{"formula": "tetragonal Sc4HfNi5", "sg": "P4/mmm, no. 123", "case": "Sc_Hf^{×} center, calculated in a cell of 40 atoms", "xc": "r2SCAN+SOC", "density of states within about 0.4 eV of the Fermi level [states/eV per atom]": 0.687}
{"formula": "hexagonal YNiP", "sg": "P63/mmc, no. 194", "case": "C_i^{×} center, calculated in a cell of 36 atoms", "xc": "AM05", "density of states within about 0.4 eV of the Fermi level [states/eV per atom]": 0.475}
{"formula": "TaRhNiZn", "sg": "I-4m2", "xc": "GGA-PBEsol", "remark": "doubtful: the average over energy may be far from the value at the Fermi level itself, and can even change the other way", "density of states within about 0.4 eV of the Fermi level [states/eV per atom]": 0.574}
{"formula": "monoclinic LaPtSi2", "sg": "C2/c, no. 15", "xc": "HSE", "density of states within about 0.4 eV of the Fermi level [states/eV per atom]": 0.299}
{"formula": "trigonal V4CP2N", "sg": "P-3m1, no. 164", "case": "S_N center, 1-in-4 replacement", "xc": "r²SCAN", "density of states within about 0.4 eV of the Fermi level [states/eV per atom]": 0.538}
{"formula": "D019 MoCo3", "sg": "P63/mmc", "case": "Hf substituting for Mo, 1 in 6", "xc": "r2SCAN+rVV10", "density of states within about 0.4 eV of the Fermi level [states/eV per atom]": 0.678, "spin polarisation near the Fermi level [%]": -6.85, "net spin moment of the cell [μB]": 9.298, "largest spin moment on one atom [μB]": 0.772}
{"formula": "tetragonal MgSc2InN", "sg": "P4/mmm, no. 123", "case": "In_Sc^{×} center, calculated in a cell of 30 atoms", "xc": "HSE12+SOC", "density of states within about 0.4 eV of the Fermi level [states/eV per atom]": 0.112}
{"formula": "tetragonal La3Cu", "sg": "P4/mmm, no. 123", "case": "Y_La center (12-fold site), 1-in-24 replacement", "xc": "GGA-PBEsol", "density of states within about 0.4 eV of the Fermi level [states/eV per atom]": 1.293}
{"formula": "trigonal Pt5SSe4Te5", "sg": "P3m1, no. 156", "case": "Va_Te^{×} center (site 4 of 5), calculated in a cell of 45 atoms", "xc": "rVV10", "density of states within about 0.4 eV of the Fermi level [states/eV per atom]": 0.397}
{"formula": "trigonal La10Ge3As3", "sg": "P31m, no. 157", "case": "Va_La^{×} center (next to 3 As, 3 Ge and 8 La), calculated in a cell of 48 atoms", "xc": "r²SCAN", "density of states within about 0.4 eV of the Fermi level [states/eV per atom]": 0.899}
{"formula": "L12 Ni3Sn", "case": "Al_Sn center, 1-in-8 replacement", "xc": "LAK", "density of states within about 0.4 eV of the Fermi level [states/eV per atom]": 0.794}
{"formula": "monoclinic PdPt23Te12", "sg": "Cm, no. 8", "xc": "optB88-vdW", "density of states within about 0.4 eV of the Fermi level [states/eV per atom]": 0.460}
{"formula": "Pd2AgCu5", "sg": "I4/mmm", "case": "neutral Pd vacancy, 32-atom cell", "xc": "HSE", "density of states within about 0.4 eV of the Fermi level [states/eV per atom]": 0.232}
{"formula": "tetragonal Pd3Al", "sg": "P4/mbm, no. 127", "xc": "r²SCAN", "remark": "doubtful", "density of states within about 0.4 eV of the Fermi level [states/eV per atom]": 0.511}
{"formula": "L21 ErAu2In", "case": "Va_In^{×} center, calculated in a cell of 32 atoms", "xc": "GGA-PBEsol", "density of states within about 0.4 eV of the Fermi level [states/eV per atom]": 1.594, "spin polarisation near the Fermi level [%]": -74.45, "net spin moment of the cell [μB]": 20.41, "largest spin moment on one atom [μB]": 2.539}
{"formula": "tetragonal MnAgAl2", "sg": "P4/mmm, no. 123", "case": "Cu_Mn center, 1-in-8 replacement", "xc": "HSE", "density of states within about 0.4 eV of the Fermi level [states/eV per atom]": 0.258, "spin polarisation near the Fermi level [%]": -4.88, "net spin moment of the cell [μB]": 23.17, "largest spin moment on one atom [μB]": 3.770}
{"formula": "Ta3WCo6", "sg": "P1", "xc": "HSE", "density of states within about 0.4 eV of the Fermi level [states/eV per atom]": 0.525}
{"formula": "tetragonal Fe3Co5", "sg": "P4mm, no. 99", "case": "Mo_Fe center (site 1 of 3), 1-in-12 replacement", "xc": "r²SCAN", "density of states within about 0.4 eV of the Fermi level [states/eV per atom]": 0.701, "spin polarisation near the Fermi level [%]": -53.01, "net spin moment of the cell [μB]": 69.49, "largest spin moment on one atom [μB]": 3.088}
{"formula": "tetragonal TiRhPdGa", "sg": "I-4m2, no. 119", "case": "Pb_Ga center, 1-in-8 replacement", "xc": "r2SCAN+SOC", "density of states within about 0.4 eV of the Fermi level [states/eV per atom]": 0.556}
{"formula": "V3Sn", "sg": "P4/mmm", "case": "As substituting for Sn, 1 in 8", "xc": "GGA-PBEsol", "density of states within about 0.4 eV of the Fermi level [states/eV per atom]": 0.933}
{"formula": "rhombohedral Cu3NiTe3Se", "sg": "R3m, no. 160", "xc": "revTPSS", "density of states within about 0.4 eV of the Fermi level [states/eV per atom]": 0.723}
{"formula": "tetragonal Co2PtPdSi2", "sg": "P-4m2, no. 115", "xc": "r²SCAN", "density of states within about 0.4 eV of the Fermi level [states/eV per atom]": 0.560}
{"formula": "tetragonal U2IrC2", "sg": "I4/mmm, no. 139", "case": "Ir_U^{×} center, calculated in a cell of 25 atoms", "xc": "PBEsol+SOC", "remark": "doubtful", "density of states within about 0.4 eV of the Fermi level [states/eV per atom]": 1.512, "net spin moment of the cell [μB]": 3.628, "largest spin moment on one atom [μB]": 0.527, "largest orbital moment on one atom, in size [μB]": 0.511}
{"formula": "tetragonal TaW2Mo", "sg": "P4/mmm, no. 123", "case": "Hf_Ta center, 1-in-8 replacement", "xc": "GGA-PBEsol", "density of states within about 0.4 eV of the Fermi level [states/eV per atom]": 0.443}